Calculated properties

| Crystal | System | Theory | Remark | Closest O···Al contact, O of the molecule to Al of the surface [angstrom] | Closest H···O contact, H of the molecule to O of the surface [angstrom] | Closest O···H contact, O of the molecule to H of the surface [angstrom] | Maximum adsorption-induced O–H bond stretching in the molecule [%] | net Bader charge of the adsorbed molecule [e] |
|---|---|---|---|---|---|---|---|---|
| amorphous Al$_{2}$O$_{3}$ surface with an OH density of 7.2 nm⁻² | butylphosphonic acid adsorbed, 1.11 nm² of surface per supercell | r2SCAN+rVV10 | one patch of a glass that a learned potential made; the slab has a lower form | 1.85 | 1.35 | 1.85 | 15 | -0.11 |